Simulation summary

[DFT (PBEsol)] cubic Ni3In7 in No. 229, magnesium dopant on an indium site (4-fold site), on 1 of 28 sublattice sites: average DOS within approximately ±0.4 eV of the Fermi level = 0.319 states/eV per atom
[PBEsol+D3(BJ)] eta2-AlCu: average DOS within approximately ±0.4 eV of the Fermi level = 0.213 states/eV per atom
[r2SCAN meta-GGA] fluorite UO2, neutral interstitial copper, supercell of 24 atoms (remark: doubtful): average DOS within approximately ±0.4 eV of the Fermi level = 1.383 states/eV per atom, spin polarization ratio near the Fermi energy = 97.18 %
[r2SCAN meta-GGA] cubic PdNiIn2 in No. 225, neutral palladium on the nickel site, supercell of 32 atoms: average DOS within approximately ±0.4 eV of the Fermi level = 0.397 states/eV per atom
[r2SCAN meta-GGA] trigonal Mg3Y3Rh2Zn in No. 157: average DOS within approximately ±0.4 eV of the Fermi level = 0.615 states/eV per atom
[HSE03] hexagonal Ti4ZnInN2 in No. 187, sulfur dopant on a nitrogen site, on 1 of 8 sublattice sites: average DOS within approximately ±0.4 eV of the Fermi level = 0.371 states/eV per atom
[DFT-LDA] α-NbPd3, cadmium dopant on a niobium site, with 20% cadmium: average DOS within approximately ±0.4 eV of the Fermi level = 0.567 states/eV per atom
[r2SCAN meta-GGA] Hf5Ta2C7 in P-1, neutral C vacancy (next to 5 Hf and 1 Ta), 28-atom cell: average DOS within approximately ±0.4 eV of the Fermi level = 0.211 states/eV per atom
[mBEEF] tetragonal Mg2ZrPt3 in No. 123, scandium dopant on a zirconium site, on 1 of 4 sublattice sites: average DOS within approximately ±0.4 eV of the Fermi level = 0.429 states/eV per atom
[r2SCAN meta-GGA] L21 MnCo2Si, niobium dopant on a silicon site, on 1 of 8 sublattice sites: average DOS within approximately ±0.4 eV of the Fermi level = 0.304 states/eV per atom, spin polarization ratio near the Fermi energy = 84.43 %, net spin magnetization integrated over the cell = 41 μ_B, largest atomic spin magnetic moment = 3.267 μ_B
[HSE06 hybrid DFT] HfZr3Zn8 in P3m1, neutral Zr vacancy (next to 3 Hf, 12 Zn and 1 Zr), 36-atom cell: average DOS within approximately ±0.4 eV of the Fermi level = 0.688 states/eV per atom
[HSE06 hybrid DFT] rhombohedral perovskite LaCuO3: average DOS within approximately ±0.4 eV of the Fermi level = 0.195 states/eV per atom
[r2SCAN meta-GGA] tetragonal Au2In3Sb in No. 115, copper dopant on a gold site, on 1 of 8 sublattice sites: average DOS within approximately ±0.4 eV of the Fermi level = 0.349 states/eV per atom
[r2SCAN meta-GGA] tetragonal Ca2Pd3AgAs4 in No. 115, neutral arsenic on the silver site, supercell of 40 atoms: average DOS within approximately ±0.4 eV of the Fermi level = 0.346 states/eV per atom
[r2SCAN meta-GGA] cubic Ti3Sn in No. 221, zinc dopant on a tin site, with 25% zinc: average DOS within approximately ±0.4 eV of the Fermi level = 1.271 states/eV per atom
[r2SCAN meta-GGA] CaIn2SnTe4 in P2/m, neutral Te interstitial, 32-atom cell: average DOS within approximately ±0.4 eV of the Fermi level = 0.360 states/eV per atom